Simulation summary

DFT (LDA) run on MgFeO₂ (space group Pmmm, no. 47), ε_biax = +1% in the (001) plane finished: net spin moment = 0.0 μB per atom
DFT-PBEsol run on Ge₂MoCrTe₆, 2D slab, strained +1% along both in-plane axes finished: net spin moment = 0.6 μB per atom
DFT-PBE run on La₄FeSb₉ (space group C2/m, no. 12) finished: net spin moment = 0.0 μB per atom
DFT-PBEsol run on Fe₂CoPd₂ (space group I4mm, no. 107) (remark: doubtful) finished: net spin moment = 1.6 μB per atom
DFT-PBE run on FePtPdNi (space group Pmmm, no. 47), ε_biax = -2.4% in the (001) plane finished: net spin moment = 1.2 μB per atom
r2SCAN+rVV10 run on Pr₃InO (space group Pm3̄m, no. 221) finished: net spin moment = 1.6 μB per atom
MS2 run on MnPtAs (space group F-43m), spins ferromagnetic finished: net spin moment = 1.4 μB per atom
DFT-PBEsol run on Ni (space group Cmcm) finished: net spin moment = 0.6 μB per atom; vs experimental value: Ni (fcc): saturation moment per atom 0.62 μB (total moment, extrapolated to 0 K, spontaneous magnetisation)
rev-vdW-DF2 run on MnBi₂Se₂Te₂ (space group R3m, no. 160) finished: net spin moment = 0.7 μB per atom
DFT (LDA) run on L10 MnGa (space group P4/mmm, no. 123) finished: net spin moment = 1.1 μB per atom
DFT-PBEsol run on NbV₃O₈ (space group P2/m, no. 10), applied [100]–[010] shear of +1.2% finished: net spin moment = 0.3 μB per atom
DFT-PBEsol run on Sr₂NiTeO₆ (space group I4/m, no. 87) finished: net spin moment = 0.2 μB per atom
DFT (LDA) run on Cr2SeTe (space group Amm2), -2.25% biaxial strain in the (100) plane finished: net spin moment = 0.0 μB per atom
DFT-PBE run on NaVO₂ (space group C2/m, no. 12) finished: net spin moment = 0.5 μB per atom
DFT-r2SCAN run on NaMnF₅ (space group C2/c, no. 15) finished: net spin moment = 0.4 μB per atom
DFT-PBEsol run on ordered MnS₀.₅Se₀.₅ (space group C2/m, no. 12), -0.8% strain applied along the [001] axis finished: net spin moment = 0.0 μB per atom